We ran HSE06 with spin–orbit coupling on holes in orthorhombic BiIn2S4 (space group Imma) and found that its thermoelectric power at 300 K and a carrier density of 1e+18 cm⁻³ is -5 uV/K, its thermoelectric power at 300 K and a carrier density of 1e+19 cm⁻³ is -5 uV/K, its thermoelectric power at 300 K and a carrier density of 1e+20 cm⁻³ is -5 uV/K and its thermoelectric power at 300 K and a carrier density of 1e+21 cm⁻³ is -4 uV/K.
We ran HSE06 with spin–orbit coupling on holes in SrZrSe3 (space group Pnma) and found that its thermoelectric power at 300 K and a carrier density of 1e+18 cm⁻³ is 384 uV/K, its thermoelectric power at 300 K and a carrier density of 1e+19 cm⁻³ is 197 uV/K, its thermoelectric power at 300 K and a carrier density of 1e+20 cm⁻³ is 67 uV/K and its thermoelectric power at 300 K and a carrier density of 1e+21 cm⁻³ is 24 uV/K.
When holes in KNa2BN2 (space group I4/mmm) is calculated with r2SCAN with spin–orbit coupling, the thermoelectric power at 300 K and a carrier density of 1e+18 cm⁻³ is 762 uV/K, the thermoelectric power at 300 K and a carrier density of 1e+19 cm⁻³ is 564 uV/K, the thermoelectric power at 300 K and a carrier density of 1e+20 cm⁻³ is 366 uV/K and the thermoelectric power at 300 K and a carrier density of 1e+21 cm⁻³ is 174 uV/K.
When holes in tetragonal Bi2FO4Y (space group P4/mmm) is calculated with r2SCAN with spin–orbit coupling, the thermoelectric power at 300 K and a carrier density of 1e+18 cm⁻³ is 671 uV/K, the thermoelectric power at 300 K and a carrier density of 1e+19 cm⁻³ is 473 uV/K, the thermoelectric power at 300 K and a carrier density of 1e+20 cm⁻³ is 279 uV/K and the thermoelectric power at 300 K and a carrier density of 1e+21 cm⁻³ is 106 uV/K.
When conduction electrons in rhombohedral Li2Si (space group R-3m) is calculated with HSE06 with spin–orbit coupling, the thermoelectric power at 300 K and a carrier density of 1e+18 cm⁻³ is -3 uV/K, the thermoelectric power at 300 K and a carrier density of 1e+19 cm⁻³ is -2 uV/K, the thermoelectric power at 300 K and a carrier density of 1e+20 cm⁻³ is -2 uV/K and the thermoelectric power at 300 K and a carrier density of 1e+21 cm⁻³ is -2 uV/K.
When holes in monoclinic F6Sn2Zn (space group P2_1/c) is calculated with HSE06 with spin–orbit coupling, the thermoelectric power at 300 K and a carrier density of 1e+18 cm⁻³ is 692 uV/K, the thermoelectric power at 300 K and a carrier density of 1e+19 cm⁻³ is 494 uV/K, the thermoelectric power at 300 K and a carrier density of 1e+20 cm⁻³ is 299 uV/K and the thermoelectric power at 300 K and a carrier density of 1e+21 cm⁻³ is 126 uV/K.
We ran r2SCAN with spin–orbit coupling on holes in orthorhombic GeHg2O4 (space group Fddd) (remark: The undoped crystal's own electrons and holes change the coefficient by 10 μV/K or more up to 10¹⁸ per cm³ at 900 K, and the second set's often at heavier doping and lower temperature too. Those values hang on the gap, and on giving electrons and holes the same relaxation time. r2SCAN usually makes a gap too narrow. HSE06 gives these bands a gap of 2.47 eV) and found that its thermoelectric power at 300 K and a carrier density of 1e+18 cm⁻³ is 787 uV/K, its thermoelectric power at 300 K and a carrier density of 1e+19 cm⁻³ is 588 uV/K, its thermoelectric power at 300 K and a carrier density of 1e+20 cm⁻³ is 391 uV/K and its thermoelectric power at 300 K and a carrier density of 1e+21 cm⁻³ is 197 uV/K.
We ran r2SCAN with spin–orbit coupling on holes in Bi2MgTe4 (space group R-3m) (remark: The undoped crystal's own electrons and holes change the coefficient by 10 μV/K or more up to 10¹⁸ per cm³ at 300 K, up to 10¹⁹ at 600 K and up to 10²⁰ at 900 K, and the second set's often at heavier doping and lower temperature too. Those values, of which some even have their sign reversed, hang on the gap, and on giving electrons and holes the same relaxation time. r2SCAN usually makes a gap too narrow. HSE06 gives these bands a gap of 0.16 eV) and found that its thermoelectric power at 300 K and a carrier density of 1e+18 cm⁻³ is 191 uV/K, its thermoelectric power at 300 K and a carrier density of 1e+19 cm⁻³ is 154 uV/K, its thermoelectric power at 300 K and a carrier density of 1e+20 cm⁻³ is 82 uV/K and its thermoelectric power at 300 K and a carrier density of 1e+21 cm⁻³ is 52 uV/K.
We ran r2SCAN with spin–orbit coupling on conduction electrons in monoclinic ordered Mg0.5Cd0.5O (space group Cm) and found that its thermoelectric power at 300 K and a carrier density of 1e+18 cm⁻³ is -326 uV/K, its thermoelectric power at 300 K and a carrier density of 1e+19 cm⁻³ is -146 uV/K and its thermoelectric power at 300 K and a carrier density of 1e+20 cm⁻³ is -41 uV/K.
When holes in cubic AlH6LiNa2 (space group Fm-3m) is calculated with r2SCAN with spin–orbit coupling, the thermoelectric power at 300 K and a carrier density of 1e+18 cm⁻³ is 564 uV/K, the thermoelectric power at 300 K and a carrier density of 1e+19 cm⁻³ is 367 uV/K, the thermoelectric power at 300 K and a carrier density of 1e+20 cm⁻³ is 181 uV/K and the thermoelectric power at 300 K and a carrier density of 1e+21 cm⁻³ is 55 uV/K.
When conduction electrons in monoclinic Se4SnTe (space group C2/m) is calculated with HSE06 with spin–orbit coupling, the thermoelectric power at 300 K and a carrier density of 1e+18 cm⁻³ is -445 uV/K, the thermoelectric power at 300 K and a carrier density of 1e+19 cm⁻³ is -254 uV/K, the thermoelectric power at 300 K and a carrier density of 1e+20 cm⁻³ is -109 uV/K and the thermoelectric power at 300 K and a carrier density of 1e+21 cm⁻³ is -28 uV/K.
When conduction electrons in monoclinic antimony sulfide (space group P2_1/m) is calculated with r2SCAN with spin–orbit coupling (remark: The undoped crystal's own electrons and holes change the coefficient by 10 μV/K or more up to 10¹⁸ per cm³ at 900 K, and the second set's often at heavier doping and lower temperature too. Those values hang on the gap, and on giving electrons and holes the same relaxation time. r2SCAN usually makes a gap too narrow. HSE06 gives these bands a gap of 1.41 eV), the thermoelectric power at 300 K and a carrier density of 1e+18 cm⁻³ is -495 uV/K, the thermoelectric power at 300 K and a carrier density of 1e+19 cm⁻³ is -301 uV/K, the thermoelectric power at 300 K and a carrier density of 1e+20 cm⁻³ is -132 uV/K and the thermoelectric power at 300 K and a carrier density of 1e+21 cm⁻³ is -40 uV/K.
When holes in hexagonal Ba3Nb6O26Si4 (space group P-62m) is calculated with HSE06 with spin–orbit coupling (remark: The holes are so heavy that they may hop rather than move in bands, which the calculation assumes), the thermoelectric power at 300 K and a carrier density of 1e+18 cm⁻³ is 786 uV/K, the thermoelectric power at 300 K and a carrier density of 1e+19 cm⁻³ is 588 uV/K, the thermoelectric power at 300 K and a carrier density of 1e+20 cm⁻³ is 389 uV/K and the thermoelectric power at 300 K and a carrier density of 1e+21 cm⁻³ is 188 uV/K.
When conduction electrons in stannite copper zinc germanium selenide (space group I-42m) is calculated with HSE06 with spin–orbit coupling, the thermoelectric power at 300 K and a carrier density of 1e+18 cm⁻³ is -212 uV/K, the thermoelectric power at 300 K and a carrier density of 1e+19 cm⁻³ is -81 uV/K and the thermoelectric power at 300 K and a carrier density of 1e+20 cm⁻³ is -59 uV/K.
We ran r2SCAN with spin–orbit coupling on conduction electrons in orthorhombic LaOS (space group Cmce) and found that its thermoelectric power at 300 K and a carrier density of 1e+18 cm⁻³ is -694 uV/K, its thermoelectric power at 300 K and a carrier density of 1e+19 cm⁻³ is -496 uV/K, its thermoelectric power at 300 K and a carrier density of 1e+20 cm⁻³ is -302 uV/K and its thermoelectric power at 300 K and a carrier density of 1e+21 cm⁻³ is -128 uV/K.
We ran HSE06 with spin–orbit coupling on holes in orthorhombic PZO (space group Pba2) and found that its thermoelectric power at 300 K and a carrier density of 1e+18 cm⁻³ is 560 uV/K, its thermoelectric power at 300 K and a carrier density of 1e+19 cm⁻³ is 364 uV/K, its thermoelectric power at 300 K and a carrier density of 1e+20 cm⁻³ is 182 uV/K and its thermoelectric power at 300 K and a carrier density of 1e+21 cm⁻³ is 52 uV/K.
When conduction electrons in tetragonal ordered Sr0.75Ca0.25Se (space group P4/mmm) is calculated with r2SCAN with spin–orbit coupling, the thermoelectric power at 300 K and a carrier density of 1e+18 cm⁻³ is -493 uV/K, the thermoelectric power at 300 K and a carrier density of 1e+19 cm⁻³ is -297 uV/K, the thermoelectric power at 300 K and a carrier density of 1e+20 cm⁻³ is -122 uV/K and the thermoelectric power at 300 K and a carrier density of 1e+21 cm⁻³ is -29 uV/K.
We ran HSE06 with spin–orbit coupling on conduction electrons in tetragonal ordered Ba0.5Sr0.5CuSeF (space group P4mm) and found that its thermoelectric power at 300 K and a carrier density of 1e+18 cm⁻³ is -342 uV/K, its thermoelectric power at 300 K and a carrier density of 1e+19 cm⁻³ is -159 uV/K and its thermoelectric power at 300 K and a carrier density of 1e+20 cm⁻³ is -74 uV/K.
When holes in zircon-type scandium phosphate (space group I4_1/amd) is calculated with r2SCAN with spin–orbit coupling, the thermoelectric power at 300 K and a carrier density of 1e+18 cm⁻³ is 647 uV/K, the thermoelectric power at 300 K and a carrier density of 1e+19 cm⁻³ is 449 uV/K, the thermoelectric power at 300 K and a carrier density of 1e+20 cm⁻³ is 254 uV/K and the thermoelectric power at 300 K and a carrier density of 1e+21 cm⁻³ is 93 uV/K.
We ran r2SCAN with spin–orbit coupling on electrons in Ca3SeS2 (space group P-3m1) and found that its thermoelectric power at 300 K and a carrier density of 1e+18 cm⁻³ is -501 uV/K, its thermoelectric power at 300 K and a carrier density of 1e+19 cm⁻³ is -305 uV/K, its thermoelectric power at 300 K and a carrier density of 1e+20 cm⁻³ is -129 uV/K and its thermoelectric power at 300 K and a carrier density of 1e+21 cm⁻³ is -33 uV/K.
We ran HSE06 with spin–orbit coupling on conduction electrons in cubic tribarium tungstate (space group Fm-3m) and found that its thermoelectric power at 300 K and a carrier density of 1e+18 cm⁻³ is -559 uV/K, its thermoelectric power at 300 K and a carrier density of 1e+19 cm⁻³ is -362 uV/K, its thermoelectric power at 300 K and a carrier density of 1e+20 cm⁻³ is -176 uV/K and its thermoelectric power at 300 K and a carrier density of 1e+21 cm⁻³ is -51 uV/K.
When holes in Al3AsTe3 (space group Cm) is calculated with HSE06 with spin–orbit coupling, the thermoelectric power at 300 K and a carrier density of 1e+18 cm⁻³ is 545 uV/K, the thermoelectric power at 300 K and a carrier density of 1e+19 cm⁻³ is 349 uV/K, the thermoelectric power at 300 K and a carrier density of 1e+20 cm⁻³ is 163 uV/K and the thermoelectric power at 300 K and a carrier density of 1e+21 cm⁻³ is 29 uV/K.
When holes in rhombohedral barium zirconate (space group R-3c) is calculated with HSE06 with spin–orbit coupling, the thermoelectric power at 300 K and a carrier density of 1e+18 cm⁻³ is 741 uV/K, the thermoelectric power at 300 K and a carrier density of 1e+19 cm⁻³ is 543 uV/K, the thermoelectric power at 300 K and a carrier density of 1e+20 cm⁻³ is 346 uV/K and the thermoelectric power at 300 K and a carrier density of 1e+21 cm⁻³ is 158 uV/K.
We ran HSE06 with spin–orbit coupling on holes in SNAS (Al3NbO14Si2Sr3) and found that its thermoelectric power at 300 K and a carrier density of 1e+18 cm⁻³ is 751 uV/K, its thermoelectric power at 300 K and a carrier density of 1e+19 cm⁻³ is 552 uV/K, its thermoelectric power at 300 K and a carrier density of 1e+20 cm⁻³ is 354 uV/K and its thermoelectric power at 300 K and a carrier density of 1e+21 cm⁻³ is 150 uV/K.